Simulation summary

Formula; Space group; Case; Theory; Remark; Result
fcc Cu bicrystal with substitutional Mn at its Σ5 (310)[001] symmetric tilt boundary; -; 0.20 nm² of GB area per Mn atom, stretched perpendicular to the GB plane at 0 K, in-plane lattice parameters fixed, bicrystal of 40 sites, 3.6 Å minimum width, GBs 12 Å apart, strain measured from the undoped bicrystal length, tension taken as positive; GGA-PBEsol; not fully relaxed; normal stress (at 21% strain) 14.0 GPa
bare InP(110); -; "surface In atom (bonded to 3 P, and to F of the adsorbate; 0.3 Å below the adsorbate-free surface's top heavy atom) beside the adsorbed product of the step WF6 → WF5* + F*, coverage 0.68 per nm²"; r2SCAN on r2SCAN+rVV10 geometries; the product may have lower forms; "Bader charge of In (ground state) 1.21 e; Bader charge of In (with the core hole, counting its charge) 1.41 e"
β-phase Si3N4(10-10) with 4.5 NH2 and 4.5 NH per nm² and 1.5 HCl per nm² adsorbed on it; -; removal of one surface atom as NH3(g), 1.32 nm² surface cell; r2SCAN+rVV10; "not checked against measurements; an upper bound"; removal energy (at the easiest site found, with any ligands taken from the surface) 0.89 eV
(111) face of silicon with one OH grafted onto each outermost silicon atom; -; band of the torsion of OH bonded to Si (2 modes per cell) at the reacting site before the step O-H* + SiMe3(NMe2) → O-SiMe3* + HNMe2, cell area 1.2 nm²; rev-vdW-DF2; "an idealized termination; less sure, as it couples to atoms that were held"; harmonic wavenumber (intensity-weighted mean) 331 cm-1
m-zirconia; -; Pt incorporated on the Zr sublattice, charge +2, spin 1, about C1 symmetry, nucleus: Zr with 7 O at 2.06 to 2.26 Å, 4.33 Å from the atom with the most spin; HSE; a lower, rearranged state exists; "net spin on the atom (in its Voronoi cell) 0.002 electrons; net s spin on the atom (in its PAW sphere) 0.002 electrons; net p spin on the atom (in its PAW sphere) 0.001 electrons"
diamond (carbon); -; B-vacancy complex, N↑ − N↓ equivalent to 0 μB at q = +1 and 1 μB at q = 0; DD-r2SCAN; such values missed their lab check; "relaxation energy (charge +1, from the geometry of charge 0) 0.11 eV; Huang Rhys factor (charge +1, from the geometry of charge 0) 1.2; effective phonon energy (charge +1, along the +1/0 configuration coordinate) 91 meV; relaxation energy (charge 0, from the geometry of charge +1) 0.11 eV; Huang Rhys factor (charge 0, from the geometry of charge +1) 1.2; effective phonon energy (charge 0, along the +1/0 configuration coordinate) 93 meV"
hafnium nitride; No. 225; F randomly substituted for N, 12.0 defects per 100 lattice sites, i.e. 24% of the N sublattice, static lattice, directionally averaged; PBEsol + Kubo-Greenwood; "the lattice partly rebuilt itself on relaxing; a cell changed shape, which a film might not allow"; "residual resistivity 157 μΩ cm; residual resistivity per defect concentration 13 μΩ cm per % of sites"
amorphous 1:3:6 indium-gallium-zinc oxide; -; "O atom (bonded to 2 Ga and 2 Zn; to 2 Ga and 1 Zn without the defect; 3.83 Å from the defect) at an O vacancy (charge +2; the missing O was bonded to 1 In and 3 Zn; nearest metals Zn at 2.2 Å, Zn at 2.2 Å, Zn at 2.3 Å, In at 2.4 Å and Zn at 3.0 Å)"; r²SCAN; "such values missed their lab check; a learned potential made the glass; includes a lasting rearrangement of the glass"; "quadrupole coupling C_Q of ¹⁷O 5.07 MHz; field-gradient asymmetry η 0.47"
process HF + SiF3(SiH2F) → SiH3F + SiF4 in the aqueous phase; -; 1 M undissociated species in pure water, implicit solvent only; ωB97M-V/C-PCM//B3LYP-D4; checked against only a few measurements; Gibbs energy of reaction at 25 °C -150.5 kJ/mol
TiSi2; Cmcm; He migration by the interstitial mechanism, in the fastest direction, along [001], under 1 bar of He, as if the solution stayed dilute and no compound formed; PBEsol + harmonic transition-state theory on rescaled r2SCAN geometries and vibrations; "not checked against measurements; the barrier within one plane is at rougher settings; reaching this path from the most stable site may cost more"; "log10 of the permeability in atoms/(m s) (100 °C) -48.7; log10 of the permeability in atoms/(m s) (400 °C) -20.0; log10 of the permeability in atoms/(m s) (800 °C) -6.7"
gallium nitride; -; defect pair of the N self-interstitial and P incorporated on the N sublattice, charge 0, spin 1/2, about Cs symmetry, nucleus: Ga with 4 N at 1.91 to 1.96 Å, 4.7 Å from the atom with the most spin, mean of 2 alike; PBEsol on HSE06 geometries; -; "quadrupole coupling eQVzz/h of ⁶⁹Ga 7.98 MHz; net spin on the atom (in its Voronoi cell) 0.005 electrons"
bare monoclinic HfO2(-111); -; "surface Hf atom (bonded to 6 O and H; 1.4 Å below the adsorbate-free surface's top heavy atom; one of 3 alike) beside intact adsorbed Si2H6, coverage 0.76 per nm²"; PBEsol ΔSCF on r2SCAN+rVV10 geometries; "its lab check passed, but had no case like this; at best metastable, as a reacted form is lower; less sure for a transition metal in a compound"; core-level Hf 4f7/2 binding-energy shift (relative to the substrate's own line) -0.01 eV